formula; symmetry; functional; result
Sr2ZnNi3Si4N2; C222; r²SCAN; average distance from Zn to its 4 nearest neighbors 2.411 Å
Zn3HgS3Se; Pm; HSE; average distance from Zn to its 4 nearest neighbors 2.395 Å
zinc silicon phosphide (ZnSiP2); Cm; HSE; average distance from Zn to its 4 nearest neighbors 2.366 Å
ordered Zn0.5Cd0.5Se; Cm; r²SCAN; average distance from Zn to its 4 nearest neighbors 2.481 Å
MgZnSiO4; Cmc2_1; HSE; average distance from Zn to its 4 nearest neighbors 2.063 Å
Zn2Cd3S3Te2; C2; r²SCAN; "average distance from Zn to its 4 nearest neighbors 2.439 Å; average distance from Cd to its 4 nearest neighbors 2.684 Å"
K2Na2Mg3ZnP4; Fmm2; r²SCAN; average distance from Zn to its 4 nearest neighbors 2.548 Å
Cd2ZnSe3; Cc; HSE; average distance from Zn to its 4 nearest neighbors 2.482 Å
Zn5S2SeTe2; Cm; r²SCAN; average distance from Zn to its 4 nearest neighbors 2.488 Å
Ba3Zn2Sb4; C2/m; r²SCAN; average distance from Zn to its 4 nearest neighbors 2.796 Å
Zn6Te5Se; Cm; HSE; average distance from Zn to its 4 nearest neighbors 2.631 Å
ZnHgSe2; Cm; r²SCAN; "average distance from Zn to its 4 nearest neighbors 2.481 Å; average distance from Hg to its 4 nearest neighbors 2.656 Å"